First-principles data

When the B2 AgY(110) surface (film 10.1 angstroms in thickness) is calculated with r2SCAN, the E$_{vac}$ − E$_F$ is 3.3 eV.
When Y (hcp, P63/mmc) is measured, the work function is 3.1 eV (polycrystal). When the hcp yttrium(11-20) surface (film 3.6 angstroms in thickness) is calculated with rev-vdW-DF2, the E$_{vac}$ − E$_F$ is 3.0 eV.
When the (010) surface of TaWMo2 in Cmm2 (6.8 Å film) is calculated with LDA, the E$_{vac}$ − E$_F$ is 4.6 eV.
When the (010) surface of Hf2CN in C2/m (8.1 Å film) is calculated with r2SCAN, the E$_{vac}$ − E$_F$ is 3.1 eV.
We ran PBEsol on the HfTaC$_2$(110) surface in P4/mmm (film 4.5 angstroms in thickness) and found that its E$_{vac}$ − E$_F$ is 3.2 eV.
When the CuPt-ordered In$_{0.5}$Ga$_{0.5}$P(11-20) surface (film 6.0 angstroms in thickness) is calculated with LDA, the E$_{vac}$ − E$_F$ is 5.0 eV.
When the (11-20) surface of BiSb3 in R3m (4.4 Å film) is calculated with PBE, the E$_{vac}$ − E$_F$ is 4.1 eV.
When the (11-20) surface of CrMnTe2 in R3m (8.9 Å film) is calculated with PBE, the E$_{vac}$ − E$_F$ is 4.8 eV.
When a (100) film of HfSi (about 14 Å thick, with Pd for the outermost Hf) is calculated with PBE, the E$_{vac}$ − E$_F$ is 4.7 eV.
When the MoCoSi(110) surface in F-43m (film 9.8 angstroms in thickness) is calculated with PBEsol, the E$_{vac}$ − E$_F$ is 4.7 eV.
When a (0001) slab of Ag (elemental silver) (thickness ~10 Å, In replacing the outermost Ag atoms) is calculated with r2SCAN (remark: doubtful), the E$_{vac}$ − E$_F$ is 3.9 eV.
We ran PBEsol on the (11-20) surface of Co2NiSi6 in P-3m1 (3.8 Å film) and found that its E$_{vac}$ − E$_F$ is 4.8 eV.